Computed values

With HSE06, we obtain for RbSn₂B₇N₇PF₁₀ (Pc, No. 7) a ΔEf of -1.98 eV/atom.

Calculations on Ti₃C₂Se (P3̄m1, No. 164) with PBEsol yield a K0 of 196 GPa.

With r²SCAN+rVV10, we obtain for MgGe₂F₆ (Pmn2₁, No. 31) a K0 of 30 GPa.

Calculations on ZrBa₂Te₂Se₂ (Pbam, No. 55) (temperature: 900, bands: hse06, carriers: electrons, doping: 19) with strained cells' stresses (r²SCAN+rVV10) yield an AMSET input longitudinal modulus of 69 GPa.